DFT results

r²SCAN+DMFT at 600 K with a fixed double counting, paramagnetic predicts that FeNiAs2 (P21/m) (double counting: fixed, bands: r2scan, kelvin: 600) has a DMFT gap in the paramagnetic phase of 0.0 eV, a maximum persistent local magnetic moment along one axis in the paramagnetic state (DMFT) of 0.60 μB and a largest instantaneous local magnetic moment along one axis from DMFT of 1.82 μB.
PBEsol+DMFT at 600 K with a fixed double counting, paramagnetic gives C9 Cr1 Ta17 (No. 156) (double counting: fixed, bands: pbesol, kelvin: 600) a DMFT gap in the paramagnetic phase of 0.0 eV, a DMFT mass enhancement 1/Z of 1.21, a γ per formula unit (DMFT) of 26.3 mJ/(mol K²), a DMFT persistent local moment of 0.78 μB and an equal-time local moment from DMFT of 2.19 μB.
r²SCAN+DMFT at 600 K with a fixed double counting, paramagnetic gives Co4 Fe3 (No. 12) (double counting: fixed, kelvin: 600) a DMFT gap in the paramagnetic phase of 0.0 eV, a maximum persistent local magnetic moment along one axis in the paramagnetic state (DMFT) of 2.15 μB and a largest instantaneous local magnetic moment along one axis from DMFT of 2.53 μB.
PBEsol+DMFT at 600 K with a fixed double counting, paramagnetic gives Al1 Ru4 Si3 (No. 139) a DMFT gap in the paramagnetic phase of 0.0 eV, a DMFT mass enhancement 1/Z of 1.08, a γ per formula unit (DMFT) of 3.8 mJ/(mol K²), a largest instantaneous local magnetic moment along one axis from DMFT of 1.38 μB and a maximum persistent local magnetic moment along one axis in the paramagnetic state (DMFT) of 0.00 μB.
PBEsol+DMFT at 600 K with a fixed double counting, paramagnetic predicts that Co1 Cu3 Pd1 Zn3 (No. 160) (double counting: fixed, bands: pbesol, kelvin: 600) has a DMFT gap in the paramagnetic phase of 0.0 eV, a DMFT mass enhancement 1/Z of 1.60, a γ per formula unit (DMFT) of 19.0 mJ/(mol K²), a maximum persistent local magnetic moment along one axis in the paramagnetic state (DMFT) of 0.60 μB and a largest instantaneous local magnetic moment along one axis from DMFT of 1.42 μB.
PBEsol+DMFT at 600 K with a fixed double counting, paramagnetic gives Cr6 Ge5 Si1 Ti3 Zr3 (No. 189) (double counting: fixed, bands: pbesol, kelvin: 600) a DMFT gap in the paramagnetic phase of 0.0 eV, a DMFT mass enhancement 1/Z of 2.96, a γ per formula unit (DMFT) of 260.4 mJ/(mol K²), a DMFT persistent local moment of 1.78 μB and an equal-time local moment from DMFT of 2.66 μB.
PBEsol+DMFT at 600 K with a fixed double counting, paramagnetic predicts that MnTa7Nb8S8 (P4mm) (double counting: fixed, bands: pbesol, kelvin: 600) has a DMFT gap in the paramagnetic phase of 0.0 eV, a DMFT persistent local moment of 2.49 μB and an equal-time local moment from DMFT of 3 μB.
PBEsol+DMFT at 600 K with a fixed double counting, paramagnetic gives N4 Ti1 W3 (No. 221) a DMFT gap in the paramagnetic phase of 0.0 eV, a DMFT mass enhancement 1/Z of 1.03, a γ per formula unit (DMFT) of 12.2 mJ/(mol K²), a largest instantaneous local magnetic moment along one axis from DMFT of 1.49 μB and a maximum persistent local magnetic moment along one axis in the paramagnetic state (DMFT) of 0.11 μB.
r²SCAN+DMFT at 600 K with a fixed double counting, paramagnetic predicts that Nb1 Rb2 Se4 Ti1 (No. 156) (double counting: fixed, bands: r2scan, kelvin: 600) has a DMFT gap in the paramagnetic phase of 0.0 eV, a maximum persistent local magnetic moment along one axis in the paramagnetic state (DMFT) of 0.54 μB and a largest instantaneous local magnetic moment along one axis from DMFT of 1.68 μB.
PBEsol+DMFT at 600 K with a fixed double counting, paramagnetic gives LiMnC (Pbcm) (double counting: fixed, bands: pbesol, kelvin: 600) a DMFT gap in the paramagnetic phase of 0.0 eV, a DMFT mass enhancement 1/Z of 2.52, a γ per formula unit (DMFT) of 23.1 mJ/(mol K²), a maximum persistent local magnetic moment along one axis in the paramagnetic state (DMFT) of 1.07 μB and a largest instantaneous local magnetic moment along one axis from DMFT of 2.18 μB.
r²SCAN+DMFT at 600 K with U = 3.4 eV, paramagnetic gives Ba1 K3 Nb4 O12 (No. 229) (u: 3.4, double counting: following, bands: r2scan, kelvin: 600) a DMFT gap in the paramagnetic phase of 0.0 eV, a DMFT mass enhancement 1/Z of 1.10, a γ per formula unit (DMFT) of 10.1 mJ/(mol K²), a maximum persistent local magnetic moment along one axis in the paramagnetic state (DMFT) of 0.08 μB and a largest instantaneous local magnetic moment along one axis from DMFT of 1.36 μB.
r²SCAN+DMFT at 600 K with a fixed double counting, paramagnetic predicts that Mn3CdN (Pm-3m) (double counting: fixed, kelvin: 600) has a DMFT gap in the paramagnetic phase of 0.0 eV and a largest instantaneous local magnetic moment along one axis from DMFT of 3.29 μB.
r²SCAN+DMFT at 600 K with a fixed double counting, paramagnetic predicts that Fe3 Mn1 Si4 (No. 146) (double counting: fixed, bands: r2scan, kelvin: 600) has a DMFT gap in the paramagnetic phase of 0.0 eV, a DMFT mass enhancement 1/Z of 1.48, a γ per formula unit (DMFT) of 17.5 mJ/(mol K²) and a maximum persistent local magnetic moment along one axis in the paramagnetic state (DMFT) of 0.49 μB.
PBEsol+DMFT at 600 K with a fixed double counting, paramagnetic predicts that MnB3 (C2/m) (double counting: fixed, bands: pbesol, kelvin: 600) has a DMFT gap in the paramagnetic phase of 0.0 eV, a DMFT mass enhancement 1/Z of 1.33, a γ per formula unit (DMFT) of 2.6 mJ/(mol K²), a maximum persistent local magnetic moment along one axis in the paramagnetic state (DMFT) of 0.16 μB and a largest instantaneous local magnetic moment along one axis from DMFT of 1.84 μB.
r²SCAN+DMFT at 600 K with a fixed double counting, paramagnetic gives Al1 H1 Mn4 Ti3 (No. 47) (double counting: fixed, bands: r2scan, kelvin: 600) a DMFT gap in the paramagnetic phase of 0.0 eV, a maximum persistent local magnetic moment along one axis in the paramagnetic state (DMFT) of 0.67 μB and a largest instantaneous local magnetic moment along one axis from DMFT of 1.99 μB.
PBEsol+DMFT at 600 K with a fixed double counting, paramagnetic gives Fe1 Si1 Y1 (No. 62) (double counting: fixed, bands: pbesol, kelvin: 600) a DMFT gap in the paramagnetic phase of 0.0 eV, a DMFT mass enhancement 1/Z of 1.43, a γ per formula unit (DMFT) of 12.8 mJ/(mol K²), a maximum persistent local magnetic moment along one axis in the paramagnetic state (DMFT) of 0.49 μB and a largest instantaneous local magnetic moment along one axis from DMFT of 1.81 μB.